binary-encounter-Bethe (BEB) theory on G0W0 levels//ωB97X-D3(BJ) predicts that gaseous GaCl(PH3) (name: chloro(phosphine)gallium) (remark: not checked against measurements) has an ionization rate constant K<sub>iz</sub> for Maxwellian electrons at T<sub>e</sub> = 2 eV of 5.1e-16 m³/s, an ionization rate constant K<sub>iz</sub> for Maxwellian electrons at T<sub>e</sub> = 3 eV of 3.8e-15 m³/s, an ionization rate constant K<sub>iz</sub> for Maxwellian electrons at T<sub>e</sub> = 5 eV of 2.2e-14 m³/s and an ionization rate constant K<sub>iz</sub> for Maxwellian electrons at T<sub>e</sub> = 10 eV of 1e-13 m³/s.

binary-encounter-Bethe (BEB) theory on G0W0 levels//ωB97X-D3(BJ) predicts that gaseous HfCl3(OtBu) (name: (tert-butoxo)trichlorohafnium) (remark: not checked against measurements) has an ionization rate constant K<sub>iz</sub> for Maxwellian electrons at T<sub>e</sub> = 2 eV of 4e-16 m³/s, an ionization rate constant K<sub>iz</sub> for Maxwellian electrons at T<sub>e</sub> = 3 eV of 4.2e-15 m³/s, an ionization rate constant K<sub>iz</sub> for Maxwellian electrons at T<sub>e</sub> = 5 eV of 3.2e-14 m³/s and an ionization rate constant K<sub>iz</sub> for Maxwellian electrons at T<sub>e</sub> = 10 eV of 1.8e-13 m³/s.

binary-encounter-Bethe (BEB) theory on G0W0 levels//ωB97X-D3(BJ) predicts that gaseous IrO2Br (name: bromodioxoiridium) (remark: not checked against measurements) has an ionization rate constant K<sub>iz</sub> for Maxwellian electrons at T<sub>e</sub> = 2 eV of 2.3e-16 m³/s, an ionization rate constant K<sub>iz</sub> for Maxwellian electrons at T<sub>e</sub> = 3 eV of 2.1e-15 m³/s, an ionization rate constant K<sub>iz</sub> for Maxwellian electrons at T<sub>e</sub> = 5 eV of 1.5e-14 m³/s and an ionization rate constant K<sub>iz</sub> for Maxwellian electrons at T<sub>e</sub> = 10 eV of 7.9e-14 m³/s.

binary-encounter-Bethe (BEB) theory on Hartree-Fock orbitals with an ωB97M-V threshold predicts that gaseous RhCp(C2Me2) (name: (2-butyne)(cyclopentadienyl)rhodium) (remark: not checked against measurements) has an ionization rate constant K<sub>iz</sub> for Maxwellian electrons at T<sub>e</sub> = 2 eV of 1.3e-15 m³/s.

binary-encounter-Bethe (BEB) theory on G0W0 levels//ωB97X-D3(BJ) gives gaseous TeO2F (name: fluorodioxotellurium) (remark: not checked against measurements) an ionization rate constant K<sub>iz</sub> for Maxwellian electrons at T<sub>e</sub> = 2 eV of 8.8e-17 m³/s, an ionization rate constant K<sub>iz</sub> for Maxwellian electrons at T<sub>e</sub> = 3 eV of 9.4e-16 m³/s, an ionization rate constant K<sub>iz</sub> for Maxwellian electrons at T<sub>e</sub> = 5 eV of 7.6e-15 m³/s and an ionization rate constant K<sub>iz</sub> for Maxwellian electrons at T<sub>e</sub> = 10 eV of 4.6e-14 m³/s.

binary-encounter-Bethe (BEB) theory on Hartree-Fock orbitals with an ωB97M-V threshold gives gaseous LaH(tBu)2 (name: bis(tert-butyl)hydridolanthanum) (remark: not checked against measurements) an ionization rate constant K<sub>iz</sub> for Maxwellian electrons at T<sub>e</sub> = 2 eV of 1.9e-15 m³/s, an ionization rate constant K<sub>iz</sub> for Maxwellian electrons at T<sub>e</sub> = 3 eV of 1e-14 m³/s, an ionization rate constant K<sub>iz</sub> for Maxwellian electrons at T<sub>e</sub> = 5 eV of 4.9e-14 m³/s and an ionization rate constant K<sub>iz</sub> for Maxwellian electrons at T<sub>e</sub> = 10 eV of 2.2e-13 m³/s.

binary-encounter-Bethe (BEB) theory on G0W0 levels//ωB97X-D3(BJ) predicts that gaseous AlH(SH) (name: hydrido(sulfanyl)aluminium) (remark: not checked against measurements) has an ionization rate constant K<sub>iz</sub> for Maxwellian electrons at T<sub>e</sub> = 2 eV of 5.4e-16 m³/s, an ionization rate constant K<sub>iz</sub> for Maxwellian electrons at T<sub>e</sub> = 3 eV of 3.5e-15 m³/s, an ionization rate constant K<sub>iz</sub> for Maxwellian electrons at T<sub>e</sub> = 5 eV of 1.8e-14 m³/s and an ionization rate constant K<sub>iz</sub> for Maxwellian electrons at T<sub>e</sub> = 10 eV of 7.7e-14 m³/s.

binary-encounter-Bethe (BEB) theory on G0W0 levels//ωB97X-D3(BJ) gives gaseous Rh(acac)(chd) (name: (acetylacetonato)(1,3-cyclohexadiene)rhodium) (remark: not checked against measurements) an ionization rate constant K<sub>iz</sub> for Maxwellian electrons at T<sub>e</sub> = 2 eV of 2e-15 m³/s, an ionization rate constant K<sub>iz</sub> for Maxwellian electrons at T<sub>e</sub> = 3 eV of 1.2e-14 m³/s, an ionization rate constant K<sub>iz</sub> for Maxwellian electrons at T<sub>e</sub> = 5 eV of 6.4e-14 m³/s and an ionization rate constant K<sub>iz</sub> for Maxwellian electrons at T<sub>e</sub> = 10 eV of 2.9e-13 m³/s.

binary-encounter-Bethe (BEB) theory on G0W0 levels//ωB97X-D3(BJ) gives gaseous 4-MeOC6H4NH2 (name: 4-methoxyaniline) (remark: not checked against measurements) an ionization rate constant K<sub>iz</sub> for Maxwellian electrons at T<sub>e</sub> = 2 eV of 9.5e-16 m³/s, an ionization rate constant K<sub>iz</sub> for Maxwellian electrons at T<sub>e</sub> = 3 eV of 5.8e-15 m³/s, an ionization rate constant K<sub>iz</sub> for Maxwellian electrons at T<sub>e</sub> = 5 eV of 3.2e-14 m³/s and an ionization rate constant K<sub>iz</sub> for Maxwellian electrons at T<sub>e</sub> = 10 eV of 1.5e-13 m³/s.

binary-encounter-Bethe (BEB) theory on G0W0 levels//ωB97X-D3(BJ) predicts that gaseous Hf(NH2)2(NMe2)2 (name: diamidobis(dimethylamido)hafnium) (remark: not checked against measurements) has an ionization rate constant K<sub>iz</sub> for Maxwellian electrons at T<sub>e</sub> = 2 eV of 1.3e-15 m³/s, an ionization rate constant K<sub>iz</sub> for Maxwellian electrons at T<sub>e</sub> = 3 eV of 8.1e-15 m³/s, an ionization rate constant K<sub>iz</sub> for Maxwellian electrons at T<sub>e</sub> = 5 eV of 4.5e-14 m³/s and an ionization rate constant K<sub>iz</sub> for Maxwellian electrons at T<sub>e</sub> = 10 eV of 2.1e-13 m³/s.

binary-encounter-Bethe (BEB) theory on G0W0 levels//ωB97X-D3(BJ) predicts that gaseous Zr(NEtMe)2 (name: bis(ethylmethylamido)zirconium) (remark: not checked against measurements; a ground state's spin is unsure; spin-contaminated) has an ionization rate constant K<sub>iz</sub> for Maxwellian electrons at T<sub>e</sub> = 2 eV of 4.3e-15 m³/s, an ionization rate constant K<sub>iz</sub> for Maxwellian electrons at T<sub>e</sub> = 3 eV of 1.7e-14 m³/s, an ionization rate constant K<sub>iz</sub> for Maxwellian electrons at T<sub>e</sub> = 5 eV of 6.8e-14 m³/s and an ionization rate constant K<sub>iz</sub> for Maxwellian electrons at T<sub>e</sub> = 10 eV of 2.6e-13 m³/s.

binary-encounter-Bethe (BEB) theory on G0W0 levels//ωB97X-D3(BJ) predicts that gaseous Cu(acac)(C2Me2) (name: (acetylacetonato)(2-butyne)copper) (remark: not checked against measurements) has an ionization rate constant K<sub>iz</sub> for Maxwellian electrons at T<sub>e</sub> = 2 eV of 9.1e-16 m³/s, an ionization rate constant K<sub>iz</sub> for Maxwellian electrons at T<sub>e</sub> = 3 eV of 6.2e-15 m³/s, an ionization rate constant K<sub>iz</sub> for Maxwellian electrons at T<sub>e</sub> = 5 eV of 3.7e-14 m³/s and an ionization rate constant K<sub>iz</sub> for Maxwellian electrons at T<sub>e</sub> = 10 eV of 1.9e-13 m³/s.

binary-encounter-Bethe (BEB) theory on G0W0 levels//ωB97X-D3(BJ) gives gaseous ReO2(OH) (name: hydroxodioxorhenium) (remark: not checked against measurements) an ionization rate constant K<sub>iz</sub> for Maxwellian electrons at T<sub>e</sub> = 2 eV of 2.1e-16 m³/s, an ionization rate constant K<sub>iz</sub> for Maxwellian electrons at T<sub>e</sub> = 3 eV of 1.7e-15 m³/s, an ionization rate constant K<sub>iz</sub> for Maxwellian electrons at T<sub>e</sub> = 5 eV of 1.1e-14 m³/s and an ionization rate constant K<sub>iz</sub> for Maxwellian electrons at T<sub>e</sub> = 10 eV of 6.2e-14 m³/s.

binary-encounter-Bethe (BEB) theory on G0W0 levels//ωB97X-D3(BJ) predicts that gaseous GeCl2Br (name: bromodichlorogermyl radical) (remark: not checked against measurements) has an ionization rate constant K<sub>iz</sub> for Maxwellian electrons at T<sub>e</sub> = 2 eV of 3.4e-16 m³/s, an ionization rate constant K<sub>iz</sub> for Maxwellian electrons at T<sub>e</sub> = 3 eV of 3.1e-15 m³/s, an ionization rate constant K<sub>iz</sub> for Maxwellian electrons at T<sub>e</sub> = 5 eV of 2.1e-14 m³/s and an ionization rate constant K<sub>iz</sub> for Maxwellian electrons at T<sub>e</sub> = 10 eV of 1.1e-13 m³/s.

binary-encounter-Bethe (BEB) theory on G0W0 levels//ωB97X-D3(BJ) gives gaseous MoSF2 (name: difluorosulfidomolybdenum) (remark: not checked against measurements) an ionization rate constant K<sub>iz</sub> for Maxwellian electrons at T<sub>e</sub> = 2 eV of 2.4e-16 m³/s, an ionization rate constant K<sub>iz</sub> for Maxwellian electrons at T<sub>e</sub> = 3 eV of 2e-15 m³/s, an ionization rate constant K<sub>iz</sub> for Maxwellian electrons at T<sub>e</sub> = 5 eV of 1.4e-14 m³/s and an ionization rate constant K<sub>iz</sub> for Maxwellian electrons at T<sub>e</sub> = 10 eV of 7.1e-14 m³/s.

binary-encounter-Bethe (BEB) theory on G0W0 levels//ωB97X-D3(BJ) gives gaseous Ru(O)H (name: hydridooxoruthenium) (remark: not checked against measurements) an ionization rate constant K<sub>iz</sub> for Maxwellian electrons at T<sub>e</sub> = 2 eV of 3.4e-16 m³/s, an ionization rate constant K<sub>iz</sub> for Maxwellian electrons at T<sub>e</sub> = 3 eV of 2.4e-15 m³/s, an ionization rate constant K<sub>iz</sub> for Maxwellian electrons at T<sub>e</sub> = 5 eV of 1.4e-14 m³/s and an ionization rate constant K<sub>iz</sub> for Maxwellian electrons at T<sub>e</sub> = 10 eV of 6.3e-14 m³/s.

binary-encounter-Bethe (BEB) theory on G0W0 levels//ωB97X-D3(BJ) predicts that gaseous In(allyl)2 (name: bis(allyl)indium) (remark: not checked against measurements) has an ionization rate constant K<sub>iz</sub> for Maxwellian electrons at T<sub>e</sub> = 2 eV of 1.4e-15 m³/s, an ionization rate constant K<sub>iz</sub> for Maxwellian electrons at T<sub>e</sub> = 3 eV of 7.8e-15 m³/s, an ionization rate constant K<sub>iz</sub> for Maxwellian electrons at T<sub>e</sub> = 5 eV of 3.9e-14 m³/s and an ionization rate constant K<sub>iz</sub> for Maxwellian electrons at T<sub>e</sub> = 10 eV of 1.7e-13 m³/s.

binary-encounter-Bethe (BEB) theory on Hartree-Fock orbitals with an ωB97M-V threshold gives gaseous SeMe(tBu) (name: (tert-butyl)(methyl)selenium) (remark: not checked against measurements) an ionization rate constant K<sub>iz</sub> for Maxwellian electrons at T<sub>e</sub> = 2 eV of 7.9e-16 m³/s, an ionization rate constant K<sub>iz</sub> for Maxwellian electrons at T<sub>e</sub> = 3 eV of 4.9e-15 m³/s, an ionization rate constant K<sub>iz</sub> for Maxwellian electrons at T<sub>e</sub> = 5 eV of 2.7e-14 m³/s and an ionization rate constant K<sub>iz</sub> for Maxwellian electrons at T<sub>e</sub> = 10 eV of 1.3e-13 m³/s.

binary-encounter-Bethe (BEB) theory on G0W0 levels//ωB97X-D3(BJ) predicts that gaseous AuMe3 (name: trimethylgold) (remark: not checked against measurements) has an ionization rate constant K<sub>iz</sub> for Maxwellian electrons at T<sub>e</sub> = 2 eV of 5.4e-16 m³/s, an ionization rate constant K<sub>iz</sub> for Maxwellian electrons at T<sub>e</sub> = 3 eV of 4e-15 m³/s, an ionization rate constant K<sub>iz</sub> for Maxwellian electrons at T<sub>e</sub> = 5 eV of 2.5e-14 m³/s and an ionization rate constant K<sub>iz</sub> for Maxwellian electrons at T<sub>e</sub> = 10 eV of 1.2e-13 m³/s.

binary-encounter-Bethe (BEB) theory on G0W0 levels//ωB97X-D3(BJ) gives gaseous Ir(C2H4) (name: (ethylene)iridium) (remark: not checked against measurements) an ionization rate constant K<sub>iz</sub> for Maxwellian electrons at T<sub>e</sub> = 2 eV of 1.4e-15 m³/s, an ionization rate constant K<sub>iz</sub> for Maxwellian electrons at T<sub>e</sub> = 3 eV of 7.5e-15 m³/s, an ionization rate constant K<sub>iz</sub> for Maxwellian electrons at T<sub>e</sub> = 5 eV of 3.4e-14 m³/s and an ionization rate constant K<sub>iz</sub> for Maxwellian electrons at T<sub>e</sub> = 10 eV of 1.3e-13 m³/s.

binary-encounter-Bethe (BEB) theory on G0W0 levels//ωB97X-D3(BJ) predicts that gaseous TaMe4 (name: tetramethyltantalum) (remark: not checked against measurements; a structure keeps a stray imaginary mode) has an ionization rate constant K<sub>iz</sub> for Maxwellian electrons at T<sub>e</sub> = 2 eV of 1.3e-15 m³/s, an ionization rate constant K<sub>iz</sub> for Maxwellian electrons at T<sub>e</sub> = 3 eV of 7.1e-15 m³/s, an ionization rate constant K<sub>iz</sub> for Maxwellian electrons at T<sub>e</sub> = 5 eV of 3.6e-14 m³/s and an ionization rate constant K<sub>iz</sub> for Maxwellian electrons at T<sub>e</sub> = 10 eV of 1.6e-13 m³/s.

binary-encounter-Bethe (BEB) theory on G0W0 levels//ωB97X-D3(BJ) gives gaseous BaO (name: barium monoxide) (remark: not checked against measurements; too low, as an outer core shell is left out; G0W0's first level is far from the vertical ionization energy) an ionization rate constant K<sub>iz</sub> for Maxwellian electrons at T<sub>e</sub> = 2 eV of 3.8e-15 m³/s, an ionization rate constant K<sub>iz</sub> for Maxwellian electrons at T<sub>e</sub> = 3 eV of 1.4e-14 m³/s, an ionization rate constant K<sub>iz</sub> for Maxwellian electrons at T<sub>e</sub> = 5 eV of 4.5e-14 m³/s and an ionization rate constant K<sub>iz</sub> for Maxwellian electrons at T<sub>e</sub> = 10 eV of 1.3e-13 m³/s.

binary-encounter-Bethe (BEB) theory on G0W0 levels//ωB97X-D3(BJ) gives gaseous POF (name: fluorooxophosphorus) (remark: not checked against measurements) an ionization rate constant K<sub>iz</sub> for Maxwellian electrons at T<sub>e</sub> = 2 eV of 3.9e-17 m³/s, an ionization rate constant K<sub>iz</sub> for Maxwellian electrons at T<sub>e</sub> = 3 eV of 4.8e-16 m³/s, an ionization rate constant K<sub>iz</sub> for Maxwellian electrons at T<sub>e</sub> = 5 eV of 4.2e-15 m³/s and an ionization rate constant K<sub>iz</sub> for Maxwellian electrons at T<sub>e</sub> = 10 eV of 2.8e-14 m³/s.

binary-encounter-Bethe (BEB) theory on Hartree-Fock orbitals with an ωB97M-V threshold gives gaseous CoOF2 (name: difluorooxocobalt) (remark: not checked against measurements; its ionization threshold is unsure) an ionization rate constant K<sub>iz</sub> for Maxwellian electrons at T<sub>e</sub> = 2 eV of 1e-17 m³/s.